The reaction O-H* + Ru(EtCp)2 → O-Ru(EtCp)* + EtCpH (Ru(EtCp)2 = bis(ethylcyclopentadienyl)ruthenium) at a full inhibitor layer of butylphosphonic acid (bound by BuPO3H2 + OH* → PC4H10O3* + H2O; 3.4 per nm²) on amorphous TiO2 with 4.1 OH/nm² (in-plane cell area 1.46 nm²) was studied in optB88-vdW//r²SCAN+rVV10 (remark: not checked against measurements; from a constrained structure, not a true saddle; its electronic state is in doubt; one patch of a glass that a learned potential made), where its ΔE‡ relative to the separated reactants equals 7.95 eV, its activation barrier relative to the adsorbed state equals 9.13 eV and its change in transition-state energy due to the inhibitor (inhibited − uninhibited, most favorable site on each) equals 7.92 eV.

The reaction O-H* + WCl5 → O-WCl4* + HCl at a full inhibitor layer of aniline (bound by aniline + OH* → C6H6N* + H2O; 4.5 per nm²) on amorphous Al2O3 with 7.2 OH/nm² (in-plane cell area 1.11 nm²) was studied in rev-vdW-DF2//r²SCAN+rVV10 (remark: not checked against measurements; from a constrained structure, not a true saddle; one patch of a glass that a learned potential made; the slab has a lower form), where its ΔE‡ relative to the separated reactants equals 2.70 eV, its activation barrier relative to the adsorbed state equals 3.12 eV and its change in transition-state energy due to the inhibitor (inhibited − uninhibited, most favorable site on each) equals 3.91 eV.

The reaction O-[C5H13O2Si]* + HfCp(NMe2)3 → O-Hf(C5H5)(NMe2)2* + [C5H13O2Si]NMe2 (HfCp(NMe2)3 = (cyclopentadienyl)tris(dimethylamido)hafnium) at a full inhibitor layer of trimethoxy(propyl)silane (bound by Si(nPr)(OMe)3 + H* → SiC5H13O2* + CH4O; 2.8 per nm²), less one molecule per cell, on amorphous SiO2 with 4.1 OH/nm² (in-plane cell area 1.45 nm²) was studied in r²SCAN+rVV10 (remark: not checked against measurements; an unconfirmed saddle; one patch of a glass that a learned potential made; the slab has a lower form), where its ΔE‡ relative to the separated reactants equals 1.57 eV and its activation barrier relative to the adsorbed state equals 2.50 eV.

The reaction Hf(NMe2)4 → C8H23HfN4* + H* (by C-H scission; Hf(NMe2)4 = tetrakis(dimethylamido)hafnium) at a full inhibitor layer of chlorotrimethylsilane (bound by SiMe3Cl → SiC3H9* + Cl*; 2.0 per nm²) on bare W(110) (1.48 nm² cell) was studied in optB88-vdW//r²SCAN+rVV10 (remark: not checked against measurements; the inhibitors move aside, over an unknown barrier), where its ΔE‡ relative to the separated reactants equals -0.13 eV, its activation barrier relative to the adsorbed state equals 1.00 eV and its change in transition-state energy due to the inhibitor (inhibited − uninhibited, most favorable site on each) equals 2.79 eV.

The reaction N-H* + Hf(NEtMe)4 → N-Hf(NEtMe)3* + HNEtMe (Hf(NEtMe)4 = tetrakis(ethylmethylamido)hafnium) at a full inhibitor layer of acetic acid (bound by AcOH + NH2* → C2H3O2* + NH3; 4.3 per nm²), less one molecule per cell, on amorphous Si3N4 with 4.3 NH2 and 4.3 NH per nm² (1.16 nm² cell) was studied in ωB97M-V//r²SCAN+rVV10 (remark: not checked against measurements; its edge-sharing tetrahedra may be unusually reactive; one patch of a glass that a learned potential made; the slab has a lower form), where its ΔE‡ relative to the separated reactants equals 0.02 eV, its change in transition-state energy due to the inhibitor (inhibited − uninhibited, most favorable site on each) equals 0.83 eV, its ΔE_rxn (separated reactants → adsorbed products) equals -0.46 eV and its reaction energy from the separated reactants to the separated products equals -0.15 eV.

Within HSE06-D3(BJ)//r²SCAN+rVV10, the reaction O-H* + Ru(tmm)(CO)3 → O-Ru(CO)3(tmm·H)* (Ru(tmm)(CO)3 = tricarbonyl(trimethylenemethane)ruthenium) at a full inhibitor layer of (dimethylamino)trimethylsilane (bound by SiMe3(NMe2) + H* → SiC3H9* + C2H7N; 2.8 per nm²), less one molecule per cell, on Cu2O(100) with 5.6 bridging OH per nm² (a model of copper's native oxide) (1.43 nm² cell) (remark: not checked against measurements) is found to have a ΔE‡ relative to the separated reactants of 0.67 eV, an activation barrier relative to the adsorbed state of 1.49 eV, a change in transition-state energy due to the inhibitor (inhibited − uninhibited, most favorable site on each) of 0.36 eV and a ΔE_rxn (separated reactants → adsorbed products) of 0.19 eV.

The reaction [C8H17S]* + Hf(NMe2)4 → NMe2* + [C8H17S]Hf(NMe2)3 (Hf(NMe2)4 = tetrakis(dimethylamido)hafnium) at a full inhibitor layer of 1-octanethiol (bound by OctSH → C8H17S* + ½ H2; 6.1 per nm²), less one molecule per cell, on clean (111) surface of copper (in-plane cell area 1.48 nm²) was studied in optB88-vdW//r²SCAN+rVV10 (remark: not checked against measurements; from a constrained structure, not a true saddle), where its ΔE‡ relative to the separated reactants equals 5.16 eV and its activation barrier relative to the adsorbed state equals 5.99 eV.

Within r²SCAN+rVV10, the reaction MoO2Cl2 → MoO2Cl* + Cl* at a full inhibitor layer of butanethiol (bound by BuSH + OH* → C4H9S* + H2O; 5.2 per nm²) on amorphous InGaZnO4 with 6.9 OH/nm² (in-plane cell area 1.16 nm²) (remark: not checked against measurements; an unconfirmed saddle; one patch of a glass that a learned potential made; the slab has a lower form) is found to have a ΔE‡ relative to the separated reactants of 0.09 eV and an activation barrier relative to the adsorbed state of 0.53 eV.

Within r²SCAN+rVV10, the reaction Si-CH3 + HBr → Si-Br + CH4 of one molecule with one Si-CH3 bond in organosilicate glass (SiCOH) with CH3/Si = 2/3 (Si27C18O45H54 model) (averaged over 3 representative bonds) (remark: barely checked against measurements; the glass is a bond-switching model; probably about 0.2 eV too low, to judge by coupled cluster on molecules; at some sites a higher saddle may lie on the way) is found to have a transition-state energy relative to the gas-phase molecule and pristine glass of 1.44 eV and an energy barrier relative to the most stable pre-reaction complex at the bond of 1.84 eV.

The reaction Si-O + H2O → Si-OH + H-O of one molecule with one Si-O bond in borosilicate glass with four B to 15 Si (modelled as Si30B8O72) (lowest found in a search over such bonds) was studied in PBE0-D3(BJ) on r²SCAN+rVV10 geometries (remark: barely checked against measurements; the glass is a bond-switching model; probably about 0.2 eV too low, to judge by coupled cluster on molecules), where its transition-state energy relative to the gas-phase molecule and pristine glass equals 0.46 eV.

The reaction HfCl4 → HfCl3* + Cl* at a full inhibitor layer of butylphosphonic acid (bound by BuPO3H2 + OH* → PC4H10O3* + H2O; 3.3 per nm²) on amorphous HfO2 with 6.7 OH per nm² (1.19 nm² cell) was studied in rev-vdW-DF2//r²SCAN+rVV10 (remark: not checked against measurements; a lower path may exist; one patch of a glass that a learned potential made; the top may be a constrained point on the way into the layer), where its ΔE‡ relative to the separated reactants equals -0.21 eV and its change in transition-state energy due to the inhibitor (inhibited − uninhibited, most favorable site on each) equals 1.56 eV.

The reaction [C6H17N2Si]* + Mo(NMe2)4 → NMe2* + [C6H17N2Si]Mo(NMe2)3* (Mo(NMe2)4 = tetrakis(dimethylamido)molybdenum) at a full inhibitor layer of bis(dimethylamino)dimethylsilane (bound by SiMe2(NMe2)2 → SiC6H17N2* + ½ H2; 2.0 per nm²) on bare Mo(110) (1.54 nm² cell) was studied in r²SCAN+rVV10 (remark: not checked against measurements; a structure isn't fully relaxed; from a constrained structure, not a true saddle), where its ΔE‡ relative to the separated reactants equals 3.07 eV and its activation barrier relative to the adsorbed state equals 3.62 eV.

The reaction O-H* + Ru(tmm)(CO)3 → O-Ru(CO)3(tmm·H)* (Ru(tmm)(CO)3 = tricarbonyl(trimethylenemethane)ruthenium) at a full inhibitor layer of 3-hexyne (bound by hexyne + H* → C6H11*; 3.0 per nm²), less one molecule per cell, on hydroxylated monoclinic ZrO2(-111) facet bearing 4.5 bridging OH groups per square nanometer (in-plane cell area 1.33 nm²) was studied in r²SCAN+rVV10 (remark: not checked against measurements; the reference layer relaxed to a lower form), where its ΔE‡ relative to the separated reactants equals 0.82 eV, its activation barrier relative to the adsorbed state equals 1.49 eV, its change in transition-state energy due to the inhibitor (inhibited − uninhibited, most favorable site on each) equals 0.60 eV and its ΔE_rxn (separated reactants → adsorbed products) equals -0.36 eV.

Within rev-vdW-DF2//r²SCAN+rVV10, the reaction RuO4 → RuO3* + O* at a full inhibitor layer of 1,3-dimethylimidazol-2-ylidene (bound by IMe → C5H7N2* + ½ H2; 3.4 per nm²), less one molecule per cell, on clean (100) surface of TiN (in-plane cell area 1.78 nm²) (remark: not checked against measurements; from a constrained structure, not a true saddle; its electronic state is in doubt; other bonds change too) is found to have a ΔE‡ relative to the separated reactants of -6.49 eV and a change in transition-state energy due to the inhibitor (inhibited − uninhibited, most favorable site on each) of -0.87 eV.

Within PBE0-D3(BJ) on r²SCAN+rVV10 geometries, the reaction Si-N + HF → Si-F + H-N of one molecule with one Si-N bond in Si40O40N18C10H14 model of amorphous SiOCN with 11 at.% hydrogen (one site chosen for a low-lying product: 1.75 Å bond, attacked Si with 2 O and 2 N neighbors, leaving N with 3 Si neighbors, angles to the bond 125° and 126°) (remark: barely checked against measurements; the glass is a bond-switching model; probably about 0.2 eV too low, to judge by coupled cluster on molecules) is found to have a transition-state energy relative to the gas-phase molecule and pristine glass of 0.56 eV and an energy barrier relative to the most stable pre-reaction complex at the bond of 0.97 eV.

The reaction S-S + HF → S-F + H-S of one molecule with one S-S bond in amorphous GeS2 network (at one 2.02 Å bond picked for a low product and as typical, with the attacked S bonded to 1 S and 1 Ge, and the leaving S to 1 S and 1 Ge at an angle of 105° to the bond) was studied in r²SCAN on r²SCAN+rVV10 geometries (remark: barely checked against measurements; a learned potential made the glass; probably about 0.2 eV too low, to judge by coupled cluster on molecules), where its transition-state energy relative to the gas-phase molecule and pristine glass equals 2.47 eV and its energy barrier relative to the most stable pre-reaction complex at the bond equals 2.71 eV.